| Formula | Symmetry | System | experiment | Functional | Remark | Formation energy [eV atom⁻¹] |
|---|---|---|---|---|---|---|
| cubic KBH4 | F-43m | - | formation enthalpy = -0.392 eV/atom (cubic, 298 K) | PBE | - | -0.4 |
| Bi2MgTiZr2 | Immm | - | - | PET-OMat-S (machine-learned potential) | - | -0.1 |
| Co3Fe3LiSi4 | R3m | - | - | WC | doubtful: it includes the strain energy of another functional's geometry | -0.4 |
| Ag2Sb2Se3Te | I4/mmm | - | - | PBEsol | - | -0.1 |
| S8SnTi2Zr | Pm | 2D sheet, 1-layer slab | - | PBE+D3(BJ) | - | -1.1 |
| Al2In4As5P | P1 | - | - | PBEsol | doubtful: it includes the strain energy of another functional's geometry | -0.3 |
| RuCoAl2 | P4/mmm | - | - | PET-OMat-S (machine-learned potential) | - | -0.6 |
| BiSbNb2Cl16 | C2 | - | - | optB86b-vdW | doubtful: it includes the strain energy of another functional's geometry | -1.3 |
| CGe3Si4 | P-43m | - | - | optB88-vdW | - | 0.2 |
| Si2GeSn | P3m1 | - | - | PET-OMat-S (machine-learned potential) | - | 0.1 |
| Na3LiC4 | Pmm2 | - | - | MACE-MPA-0+D3(BJ) (machine-learned potential) | - | 0.2 |
| CHf4N3 | C2/m | - | - | PBE | - | -1.6 |